Calculated properties

amorphous InGaZnO4 (cooled at 270 K/ps), O atom (bonded to 1 In, 1 Ga and 1 Zn; 3.04 Å from the defect) at an O vacancy (charge 0; the missing O was bonded to 2 In and 1 Ga; nearest metals In at 1.7 Å, In at 1.8 Å, Ga at 2.4 Å, Ga at 3.5 Å and In at 3.7 Å) / HSE06 on r2SCAN geometries (remark: such values missed their lab check; a learned potential made the glass; includes a lasting rearrangement of the glass) / C_Q(¹⁷O) 4.66 MHz